First-principles data

Within GGA-PBEsol, InAgSb2 (Pmm2, #25) is found to have an electronic density of states near the Fermi level (within about 0.2 eV) of 0.495 states/eV per atom and an average Fermi velocity of 8.054 10⁵ m/s. Within vdW-DF-C09, La2AuZnSi2 (P-6m2) is found to have an electronic density of states near the Fermi level (within about 0.2 eV) of 0.898 states/eV per atom. Au2LaSrP2 (P-3m1, #164) (lattice parameters set to SrLaPt2P2 values) was studied in SCAN, where its electronic density of states near the Fermi level (within about 0.2 eV) equals 0.327 states/eV per atom. Within GGA-PBEsol, Al2CuV (P4/mmm, #123) (lattice parameters set to VPtAl2 values) is found to have an electronic density of states near the Fermi level (within about 0.2 eV) of 0.463 states/eV per atom, an average Fermi velocity of 3.571 10⁵ m/s, a direction-averaged Drude plasma frequency of 3.974 eV, a basal-plane Drude plasma energy ħω_p of 3.809 eV, a bare c-axis plasma frequency ω_p,c of 4.285 eV and a ρ_0λ averaged over transport directions of 16.56 10⁻¹⁶ Ω m². MnCo (Pm-3m) was studied in r²SCAN, where its electronic density of states near the Fermi level (within about 0.2 eV) equals 0.752 states/eV per atom, its average Fermi velocity equals 3.619 10⁵ m/s, its spin polarization near the Fermi level equals 83.90 % and its maximum spin magnetic moment on a single atom equals 3.075 Bohr magnetons. RuAl3 (Pmmn) (on the lattice of AgAl3) was studied in r²SCAN, where its electronic density of states near the Fermi level (within about 0.2 eV) equals 0.598 states/eV per atom. SnZrHf (P4/nmm, #129) was studied in AM05, where its electronic density of states near the Fermi level (within about 0.2 eV) equals 0.748 states/eV per atom. Sn2PtBaSi (I4mm, #107) was studied in GGA-PBEsol, where its electronic density of states near the Fermi level (within about 0.2 eV) equals 0.300 states/eV per atom. Hf2VW (Fm-3m) was studied in r2SCAN+D3(BJ), where its electronic density of states near the Fermi level (within about 0.2 eV) equals 1.077 states/eV per atom, its average Fermi velocity equals 3.964 10⁵ m/s, its spin polarization near the Fermi level equals 25.51 % and its maximum spin magnetic moment on a single atom equals 2.417 Bohr magnetons. Nb3HfCN3 (Pm-3m, #221) was studied in LDA, where its electronic density of states near the Fermi level (within about 0.2 eV) equals 0.460 states/eV per atom, its G_Hill equals 172.8 GPa, its Young's modulus E in the Hill approximation equals 442.5 GPa, its elastic stiffness coefficient c11 equals 695.1 GPa, its elastic stiffness coefficient c12 equals 155.3 GPa and its elastic stiffness coefficient c44 equals 127.3 GPa. AuSrSb (P-6m2, #187) (ε_[11-20] = +1.6%, uniaxial) was studied in GGA-PBEsol, where its electronic density of states near the Fermi level (within about 0.2 eV) equals 0.188 states/eV per atom, its ΔE vs. the undeformed cell equals 2.104 meV/atom and its axial stress under uniaxial loading (tensile positive) equals 1.606 GPa. L12 SnPt3 (Pm-3m, #221) ((001) in-plane biaxial strain of +1%) was studied in MS0, where its electronic density of states near the Fermi level (within about 0.2 eV) equals 0.304 states/eV per atom, its average Fermi velocity equals 3.366 10⁵ m/s, its ΔE vs. the undeformed cell equals 3.884 meV/atom and its mean in-plane stress σ_∥ (positive = tensile) equals 2.904 GPa. Within LDA, Ni2Al3 (Immm, #71) ((100) in-plane biaxial strain of -2%) is found to have an electronic density of states near the Fermi level (within about 0.2 eV) of 0.413 states/eV per atom. Within BLYP, Ga6PtCa (P4/mmm, #123) is found to have an electronic density of states near the Fermi level (within about 0.2 eV) of 0.297 states/eV per atom. Sn2SrGe2 (P-3m1, #164) was studied in LDA, where its electronic density of states near the Fermi level (within about 0.2 eV) equals 0.262 states/eV per atom. SnPdAu2 (R3m, #160) (lattice parameters set to Au2CuSn values) was studied in r2SCAN+D3(BJ)-ATM, where its electronic density of states near the Fermi level (within about 0.2 eV) equals 0.367 states/eV per atom and its average Fermi velocity equals 8.977 10⁵ m/s. Within WC, CuSbS (Pmn2_1, #31) is found to have an electronic density of states near the Fermi level (within about 0.2 eV) of 0.345 states/eV per atom. Within MS-B86bl, CsCl-type iron monosilicide is found to have an electronic density of states near the Fermi level (within about 0.2 eV) of 0.160 states/eV per atom. Zr4CN3 (R-3m, #166) (P = 9 GPa) was studied in r2SCAN+SOC, where its electronic density of states near the Fermi level (within about 0.2 eV) equals 0.285 states/eV per atom. Within GGA-PBEsol, AgPt8 (I4/mmm, #139) (lattice parameters set to Pt8Cu values) is found to have an electronic density of states near the Fermi level (within about 0.2 eV) of 1.416 states/eV per atom. Within AM05, Ti3Ta2C2N3 (P3m1, #156) (lattice parameters set to Ta2Mo3C2N3 values) is found to have an electronic density of states near the Fermi level (within about 0.2 eV) of 0.813 states/eV per atom, a spin polarization near the Fermi level of 1.07 % and a maximum spin magnetic moment on a single atom of 0.338 Bohr magnetons. Within LDA, CuPdRhHf (Pmmm, #47) is found to have an electronic density of states near the Fermi level (within about 0.2 eV) of 0.199 states/eV per atom and an average Fermi velocity of 3.678 10⁵ m/s. NiHf6Sb2 (P-62m, #189) (lattice parameters set to Hf6NiGa2 values) was studied in r²SCAN, where its electronic density of states near the Fermi level (within about 0.2 eV) equals 0.486 states/eV per atom. AlCu2AgS4 (I-42m, #121) was studied in LDA, where its electronic density of states near the Fermi level (within about 0.2 eV) equals 0.731 states/eV per atom. Pd2LaMgLi (I-4m2, #119) (ε_[100] = -0.8%, uniaxial) was studied in WC, where its electronic density of states near the Fermi level (within about 0.2 eV) equals 0.485 states/eV per atom. Within rev-vdW-DF2, NbZrGe2Sb2 (P4mm, #99) ((001) in-plane biaxial strain of -1%) is found to have an electronic density of states near the Fermi level (within about 0.2 eV) of 0.304 states/eV per atom, a ΔE vs. the undeformed cell of 2.801 meV/atom and a mean in-plane stress σ_∥ (positive = tensile) of -2.284 GPa. CoMn3 (Pm-3m, #221) was studied in GGA-PBEsol (remark: doubtful), where its electronic density of states near the Fermi level (within about 0.2 eV) equals 1.379 states/eV per atom, its average Fermi velocity equals 2.869 10⁵ m/s, its G_Hill equals 152.5 GPa, its Young's modulus E in the Hill approximation equals 393.1 GPa, its elastic stiffness coefficient c11 equals 418.2 GPa and its elastic stiffness coefficient c12 equals 255.9 GPa. cesium ozonide (P2_1, #4) (lattice parameters set to RbO3 values) was studied in MS1, where its electronic density of states near the Fermi level (within about 0.2 eV) equals 1.002 states/eV per atom. HfPt (Cmcm) (on the lattice of TiPt) was studied in r²SCAN (remark: doubtful: it relaxed to a cell whose proportions differ from the given one's by over 8%), where its electronic density of states near the Fermi level (within about 0.2 eV) equals 0.285 states/eV per atom, its average Fermi velocity equals 4.605 10⁵ m/s, its direction-averaged Drude plasma frequency equals 3.553 eV and its ρ_0λ averaged over transport directions equals 26.30 10⁻¹⁶ Ω m². Within BEEF-vdW, LuAsTe (P4/nmm, #129) is found to have an electronic density of states near the Fermi level (within about 0.2 eV) of 0.360 states/eV per atom. InAgAuCu (P4_2/mmc, #131) was studied in HSE, where its electronic density of states near the Fermi level (within about 0.2 eV) equals 0.218 states/eV per atom. BaAuSn (P63/mmc) (+0.75% biaxial strain in the (11-20) plane) was studied in HSE, where its electronic density of states near the Fermi level (within about 0.2 eV) equals 0.808 states/eV per atom, its ΔE vs. the undeformed cell equals 0.394 meV/atom and its mean in-plane stress σ_∥ (positive = tensile) equals 0.295 GPa.